strained cells' levels (r2SCAN, without spin-orbit coupling) run on ordered Mg0.2Zn0.8Te [#156] finished: holes' deformation potential = 2.0 eV